Calculated properties

Compound & Case & Theory & Remark & E$_{f}$(F_Mo) vs. HF(g) − 0.5 H$_{2}$(g) and solid Mo [eV] & Segregation energy E$_{seg}$ with respect to the same type of site at a depth of 5.0 Å (negative if this site is favoured) [eV] \\
\hline
F in place of one Mo atom 1.1 Å below the Si-terminated tetragonal MoSi2(112) surface & F relaxes off the site & r²SCAN+rVV10 on rescaled rev-vdW-DF2 geometries & the same calculation in rev-vdW-DF2 missed its lab check on pure metals; metastable, as the impurity lies over 1 eV lower away from the site & 2.82 & -1.69 \\